IF<sub>3</sub> in Cmc2<sub>1</sub>, under an applied pressure of 4 GPa
functional: HLE17
theoretical band gap: 1.58 eV

Rh<sub>2</sub>NiCu<sub>4</sub> in I4/mmm
functional: hybrid DFT (HSE06)
remark: doubtful: the cell isn't fully relaxed
density of states within about 0.2 eV of the Fermi level: 0.295 states/eV per atom
spin polarisation near the Fermi level: -2.79 %
largest spin moment on one atom: 0.929 μB

CaYB4 in P6/mmm
functional: DFT (r2SCAN)
resistivity from phonons at 300 K (in the basal plane): 22.93 μΩ cm
resistivity from phonons at 300 K (along c): 184.3 μΩ cm
electron-phonon coupling constant λ: 0.441
electrons' mean free path at 300 K: 6.824 nm

BaSr3Co2Pd2N2 in Fmmm, +1% biaxial strain in the (010) plane
functional: hybrid DFT (HSE06)
theoretical band gap: 0.00 eV

Mg3Lu in Fm-3m
functional: hybrid DFT (HSE06)
lowest optical phonon at the zone centre (negative if imaginary): 154.3 cm⁻¹

AcAgOTe in P4/nmm
functional: DFT-PBEsol
elastic constant C13: 49.27 GPa
elastic constant C33: 70.24 GPa
elastic constant C44: 30.49 GPa
Poisson's ratio (Hill average): 0.296
longitudinal speed of sound in a polycrystal: 3.503 km/s
transverse speed of sound in a polycrystal: 1.885 km/s

NbWMoC<sub>3</sub> in Cm
functional: r2SCAN+SOC
volume: 10.8 Å³/atom

BiGaO2S in P4mm
functional: DFT (LDA)
hole mass (harmonic mean over directions): 0.741 m_e
shear modulus (Hill average): 45.52 GPa
Young's modulus (Hill average): 120.3 GPa
elastic constant C11: 192.3 GPa
elastic constant C12: 127.4 GPa

AlZn3 in R-3m, -1.5% biaxial strain in the (0001) plane
functional: DFT (LDA)
density of states within about 0.2 eV of the Fermi level: 0.296 states/eV per atom

ordered MoAs<sub>0.5</sub>P<sub>0.5</sub> in Imm2
functional: DFT (r2SCAN)
electron-phonon coupling constant λ: 0.497
electrons' mean free path at 300 K: 3.819 nm

SbTeO in I4/mmm
functional: hybrid DFT (HSE06)
remark: without LO-TO splitting
highest zone-center phonon frequency: 353 cm-1

MgRh<sub>2</sub>Si in Fm-3m
functional: DFT-PBEsol
remark: without LO-TO splitting
highest zone-center phonon frequency: 360 cm-1